First-principles data

When UGaKBr6 (P-31c) is calculated with r2SCAN+U, the in-plane (ab) hole effective mass is 3.6 m_e. When RbCsSiO2S (C2/m) is calculated with r2SCAN+rVV10, the m* of holes at 14° from the normal to (100) is 9.2 m_e, the effective mass of holes at 14° to the c-axis is 12 m_e and the hole effective mass along the b axis is 25 m_e.